reaction of Ta(CH₃)₃Cl₂ with HI to form Ta(CH₃)₃ClI and HCl in the gas phase; transition-state theory with Eckart tunneling on PW6B95-D3(BJ)//ωB97X-D3(BJ) (remark: the same calculation in ωB97M-V missed its lab check on rates); log10 rate constant (cm3 molecule-1 s-1, 100 °C, high-P limit): -22.3; log10 rate constant (cm3 molecule-1 s-1, 200 °C, high-P limit): -20.4; log10 rate constant (cm3 molecule-1 s-1, 300 °C, high-P limit): -19.1; log10 rate constant (cm3 molecule-1 s-1, 400 °C, high-P limit): -18.2
reaction of BH₂CH₃ with H₂ to form BH₃ and CH₄ in the gas phase; transition-state theory with Eckart tunneling on r2SCAN-D4//ωB97X-D3(BJ) (remark: the same calculation in ωB97M-V missed its lab check on rates); log10 rate constant (cm3 molecule-1 s-1, 100 °C, high-P limit): -20.4; log10 rate constant (cm3 molecule-1 s-1, 200 °C, high-P limit): -18.8; log10 rate constant (cm3 molecule-1 s-1, 300 °C, high-P limit): -17.7; log10 rate constant (cm3 molecule-1 s-1, 400 °C, high-P limit): -17.0
gas-phase reaction of (1,3-butadiene)(cyclopentadienyl)rhodium with HBr to form Rh(CH₂CHCHCH₂)Br and cyclopentadiene; transition-state theory with Eckart tunneling on PBE0-D3(BJ)//ωB97X-D3(BJ) (remark: the same calculation in ωB97M-V missed its lab check on rates); log10 rate constant (cm3 molecule-1 s-1, 100 °C, high-P limit): -23.8; log10 rate constant (cm3 molecule-1 s-1, 200 °C, high-P limit): -21.7; log10 rate constant (cm3 molecule-1 s-1, 300 °C, high-P limit): -20.3; log10 rate constant (cm3 molecule-1 s-1, 400 °C, high-P limit): -19.3
reaction of MoO(OH)Cl₃ with H₂O to form MoO(OH)₂Cl₂ and HCl in the gas phase; transition-state theory with Eckart tunneling on r2SCAN-D4//ωB97X-D3(BJ) (remark: the same calculation in ωB97M-V missed its lab check on rates); log10 rate constant (cm3 molecule-1 s-1, 100 °C, high-P limit): -13.0; log10 rate constant (cm3 molecule-1 s-1, 200 °C, high-P limit): -13.3; log10 rate constant (cm3 molecule-1 s-1, 300 °C, high-P limit): -13.4; log10 rate constant (cm3 molecule-1 s-1, 400 °C, high-P limit): -13.4
oxidative addition Ru(CH₂CHCH₂)₂(g) + CH₃CH₂I(g) → Ru(CH₂CHCH₂)₂(C₂H₅)I(g); transition-state theory with Eckart tunneling on PW6B95-D3(BJ)//ωB97X-D3(BJ) (remark: the same calculation in ωB97M-V missed its lab check on rates; part of the path wasn't followed, so the barrier may be higher; overstated, as the saddle lies below the reactants; may be far slower at low pressure; backside and radical paths weren't searched); log10 rate constant (cm3 molecule-1 s-1, 100 °C, high-P limit): -10.6; log10 rate constant (cm3 molecule-1 s-1, 200 °C, high-P limit): -11.7; log10 rate constant (cm3 molecule-1 s-1, 300 °C, high-P limit): -12.4; log10 rate constant (cm3 molecule-1 s-1, 400 °C, high-P limit): -12.9
the gas-phase ligand exchange WH(O)Cl3 + AlH3 → WH2(O)Cl2 + AlH2Cl; transition-state theory with Eckart tunneling on ωB97M-V//ωB97X-D3(BJ) (ωB97X-V for some structures) (remark: not checked against measurements; overstated, as the saddle lies below the reactants); log10 rate constant (cm3 molecule-1 s-1, 100 °C, high-P limit): -11.6; log10 rate constant (cm3 molecule-1 s-1, 200 °C, high-P limit): -11.8; log10 rate constant (cm3 molecule-1 s-1, 300 °C, high-P limit): -12.0; log10 rate constant (cm3 molecule-1 s-1, 400 °C, high-P limit): -12.0
gas-phase oxidative addition WCp2 + H2O → WHCp2(OH); transition-state theory with Eckart tunneling on PW6B95-D3(BJ)//ωB97X-D3(BJ) (remark: the same calculation in ωB97M-V missed its lab check on rates; needs a change of spin, so may be far slower; another path, which needs no crossing of spins, may set the rate; may be far slower at low pressure; strong spin-orbit coupling is left out); common logarithm of the limiting high-pressure second-order rate constant in cm³/(molecule·s) at 100 °C via the singlet pathway: -16.0; common logarithm of the limiting high-pressure second-order rate constant in cm³/(molecule·s) at 200 °C via the singlet pathway: -15.5; common logarithm of the limiting high-pressure second-order rate constant in cm³/(molecule·s) at 300 °C via the singlet pathway: -15.1; common logarithm of the limiting high-pressure second-order rate constant in cm³/(molecule·s) at 400 °C via the singlet pathway: -14.8
vapor-phase conversion of SiBr₄ and AlI₃ into SiBr₃I and AlBrI₂ by exchange of ligands; transition-state theory with Eckart tunneling on PBE0-D3(BJ)//ωB97X-D3(BJ) (remark: not checked against measurements); log10 rate constant (cm3 molecule-1 s-1, 100 °C, high-P limit): -23.4; log10 rate constant (cm3 molecule-1 s-1, 200 °C, high-P limit): -21.8; log10 rate constant (cm3 molecule-1 s-1, 300 °C, high-P limit): -20.7; log10 rate constant (cm3 molecule-1 s-1, 400 °C, high-P limit): -19.9
oxidative addition RhH(CO)₃(g) + CH₃CH₂I(g) → RhH(C₂H₅)I(CO)₃(g); transition-state theory with Eckart tunneling on ωB97M-V//ωB97X-D3(BJ) (remark: this method missed its lab check on rates; may be far slower at low pressure; backside and radical paths weren't searched); log10 rate constant (cm3 molecule-1 s-1, 100 °C, high-P limit): -32.0; log10 rate constant (cm3 molecule-1 s-1, 200 °C, high-P limit): -28.5; log10 rate constant (cm3 molecule-1 s-1, 300 °C, high-P limit): -26.2; log10 rate constant (cm3 molecule-1 s-1, 400 °C, high-P limit): -24.5
gas-phase reaction Mo(N(CH3)2)4 + Si(NH2)4 → Mo(NHSi(NH2)3)(N(CH3)2)3 + HN(CH3)2, second reactant: a molecular model of an amino group; surface modeled: silicon nitride; transition-state theory with Eckart tunneling on r2SCAN-D4//ωB97X-D3(BJ) (remark: not checked against measurements; another of the model's groups binds in the highest saddle, which may lie too low); log10 rate constant (cm3 molecule-1 s-1, 100 °C, high-P limit): -20.9; log10 rate constant (cm3 molecule-1 s-1, 200 °C, high-P limit): -20.0; log10 rate constant (cm3 molecule-1 s-1, 300 °C, high-P limit): -19.3; log10 rate constant (cm3 molecule-1 s-1, 400 °C, high-P limit): -18.7
vapor-phase conversion of HfCl₄ and BBr₃ into HfBrCl₃ and BBr₂Cl by exchange of ligands; transition-state theory with Eckart tunneling on r2SCAN-D4//ωB97X-D3(BJ) (remark: not checked against measurements); log10 rate constant (cm3 molecule-1 s-1, 100 °C, high-P limit): -17.0; log10 rate constant (cm3 molecule-1 s-1, 200 °C, high-P limit): -16.6; log10 rate constant (cm3 molecule-1 s-1, 300 °C, high-P limit): -16.3; log10 rate constant (cm3 molecule-1 s-1, 400 °C, high-P limit): -16.1
gas-phase VOCl₃ + HN(CH₃)₂ ⟶ VO(N(CH₃)₂)Cl₂ + HCl; transition-state theory with Eckart tunneling on PBE0-D3(BJ)//ωB97X-D3(BJ) (remark: the same calculation in ωB97M-V missed its lab check on rates); log10 rate constant (cm3 molecule-1 s-1, 100 °C, high-P limit): -18.0; log10 rate constant (cm3 molecule-1 s-1, 200 °C, high-P limit): -17.3; log10 rate constant (cm3 molecule-1 s-1, 300 °C, high-P limit): -16.7; log10 rate constant (cm3 molecule-1 s-1, 400 °C, high-P limit): -16.3
vapor-phase conversion of HfH₃(CH₃O) and SiH₄ into HfH₄ and SiH₃OCH₃ by exchange of ligands; transition-state theory with Eckart tunneling on PBE0-D3(BJ)//ωB97X-D3(BJ) (remark: not checked against measurements; in ωB97M-V at 300 °C it's limited by the products' separation, so only an upper bound); log10 rate constant (cm3 molecule-1 s-1, 100 °C, high-P limit): -29.3; log10 rate constant (cm3 molecule-1 s-1, 200 °C, high-P limit): -25.0; log10 rate constant (cm3 molecule-1 s-1, 300 °C, high-P limit): -22.2; log10 rate constant (cm3 molecule-1 s-1, 400 °C, high-P limit): -20.2
the gas-phase protolysis Ta(OH)2Cl3 + H2O → Ta(OH)3Cl2 + HCl; transition-state theory with Eckart tunneling on ωB97M-V//ωB97X-D3(BJ) (remark: this method missed its lab check on rates); log10 rate constant (cm3 molecule-1 s-1, 100 °C, high-P limit): -14.2; log10 rate constant (cm3 molecule-1 s-1, 200 °C, high-P limit): -14.0; log10 rate constant (cm3 molecule-1 s-1, 300 °C, high-P limit): -13.9; log10 rate constant (cm3 molecule-1 s-1, 400 °C, high-P limit): -13.8
gas-phase silylation Mo((CH3)3CN)2Cl2 + SiH4 → Mo((CH3)3CN)2(SiH3)Cl + HCl; transition-state theory with Eckart tunneling on PW6B95-D3(BJ)//ωB97X-D3(BJ) (remark: not checked against measurements); log10 rate constant (cm3 molecule-1 s-1, 100 °C, high-P limit): -31.5; log10 rate constant (cm3 molecule-1 s-1, 200 °C, high-P limit): -27.7; log10 rate constant (cm3 molecule-1 s-1, 300 °C, high-P limit): -25.1; log10 rate constant (cm3 molecule-1 s-1, 400 °C, high-P limit): -23.3
the gas-phase protolysis Cu(P(CH3)3)Cp + HCOOH → Cu(P(CH3)3)(HCOO) + CpH; transition-state theory with Eckart tunneling on PW6B95-D3(BJ)//ωB97X-D3(BJ) (remark: the same calculation in ωB97M-V missed its lab check on rates); log10 rate constant (cm3 molecule-1 s-1, 100 °C, high-P limit): -17.1; log10 rate constant (cm3 molecule-1 s-1, 200 °C, high-P limit): -16.4; log10 rate constant (cm3 molecule-1 s-1, 300 °C, high-P limit): -16.0; log10 rate constant (cm3 molecule-1 s-1, 400 °C, high-P limit): -15.7
the gas-phase ligand exchange SiH(CH3)3 + GeH4 → SiH2(CH3)2 + GeH3CH3; transition-state theory with Eckart tunneling on r2SCAN-D4//ωB97X-D3(BJ) (remark: not checked against measurements); log10 rate constant (cm3 molecule-1 s-1, 100 °C, high-P limit): -57.7; log10 rate constant (cm3 molecule-1 s-1, 200 °C, high-P limit): -48.4; log10 rate constant (cm3 molecule-1 s-1, 300 °C, high-P limit): -42.3; log10 rate constant (cm3 molecule-1 s-1, 400 °C, high-P limit): -37.9
reaction of SiF₃OH with H₂O to form SiF₂(OH)₂ and HF in the gas phase; transition-state theory with Eckart tunneling on r2SCAN-D4//ωB97X-D3(BJ) (remark: the same calculation in ωB97M-V missed its lab check on rates); log10 rate constant (cm3 molecule-1 s-1, 100 °C, high-P limit): -25.8; log10 rate constant (cm3 molecule-1 s-1, 200 °C, high-P limit): -23.4; log10 rate constant (cm3 molecule-1 s-1, 300 °C, high-P limit): -21.7; log10 rate constant (cm3 molecule-1 s-1, 400 °C, high-P limit): -20.5
the gas-phase abstraction Rh(EtCp)(cod) + H → Rh(cyclo[CH2CH2CHCHCH2CHCHCH])(EtCp) + H2, cod: 1,5-cyclooctadiene; transition-state theory with Eckart tunneling on r2SCAN-D4//ωB97X-D3(BJ) (remark: not checked against measurements); log10 rate constant (cm3 molecule-1 s-1, 100 °C, high-P limit): -9.0; log10 rate constant (cm3 molecule-1 s-1, 200 °C, high-P limit): -9.2; log10 rate constant (cm3 molecule-1 s-1, 300 °C, high-P limit): -9.4; log10 rate constant (cm3 molecule-1 s-1, 400 °C, high-P limit): -9.5
reaction of RuClF₄ with HCl to form RuCl₂F₃ and HF in the gas phase; transition-state theory with Eckart tunneling on r2SCAN-D4//ωB97X-D3(BJ) (remark: the same calculation in ωB97M-V missed its lab check on rates; overstated, as the saddle lies below the reactants); log10 rate constant (cm3 molecule-1 s-1, 100 °C, high-P limit): -9.4; log10 rate constant (cm3 molecule-1 s-1, 200 °C, high-P limit): -9.4; log10 rate constant (cm3 molecule-1 s-1, 300 °C, high-P limit): -9.5; log10 rate constant (cm3 molecule-1 s-1, 400 °C, high-P limit): -9.8
the gas-phase abstraction Co(EtCp)2 + OH → Co(cyclo[C(CH2CH2)CHCHCHCH])(EtCp) + H2O; transition-state theory with Eckart tunneling on r2SCAN-D4//ωB97X-D3(BJ) (remark: not checked against measurements); log10 rate constant (cm3 molecule-1 s-1, 100 °C, high-P limit): -9.4; log10 rate constant (cm3 molecule-1 s-1, 200 °C, high-P limit): -9.9; log10 rate constant (cm3 molecule-1 s-1, 300 °C, high-P limit): -10.3; log10 rate constant (cm3 molecule-1 s-1, 400 °C, high-P limit): -10.7
the gas-phase protolysis Ga(CH3)3 + CH3CH2OH → Ga(CH3CH2O)(CH3)2 + CH4; transition-state theory with Eckart tunneling on CCSD(T)//ωB97X-D3(BJ) (remark: the same calculation in ωB97M-V missed its lab check on rates; its basis overbinds saddles with such heavy atoms, so the barrier is probably too low); log10 rate constant (cm3 molecule-1 s-1, 100 °C, high-P limit): -18.8; log10 rate constant (cm3 molecule-1 s-1, 200 °C, high-P limit): -18.0; log10 rate constant (cm3 molecule-1 s-1, 300 °C, high-P limit): -17.4; log10 rate constant (cm3 molecule-1 s-1, 400 °C, high-P limit): -16.9
gas-phase ligand exchange AlF3 + Si(CH3)3(N(CH3)2) → Al(N(CH3)2)F2 + SiF(CH3)3; transition-state theory with Eckart tunneling on PW6B95-D3(BJ)//ωB97X-D3(BJ) (remark: not checked against measurements; overstated, as the saddle lies below the reactants; the pair may be trapped as a complex); log10 rate constant (cm3 molecule-1 s-1, 100 °C, high-P limit): -9.6; log10 rate constant (cm3 molecule-1 s-1, 200 °C, high-P limit): -10.3; log10 rate constant (cm3 molecule-1 s-1, 300 °C, high-P limit): -11.2; log10 rate constant (cm3 molecule-1 s-1, 400 °C, high-P limit): -11.8
addition reaction WO₂Cl₂ + HCOOH → WO(HCOO)(OH)Cl₂ in the gas phase; transition-state theory with Eckart tunneling on r2SCAN-D4//ωB97X-D3(BJ) (remark: not checked against measurements; part of the path wasn't followed, so the barrier may be higher; overstated, as the saddle lies below the reactants; may be far slower at low pressure); log10 rate constant (cm3 molecule-1 s-1, 100 °C, high-P limit): -10.3; log10 rate constant (cm3 molecule-1 s-1, 200 °C, high-P limit): -11.3; log10 rate constant (cm3 molecule-1 s-1, 300 °C, high-P limit): -12.0; log10 rate constant (cm3 molecule-1 s-1, 400 °C, high-P limit): -12.4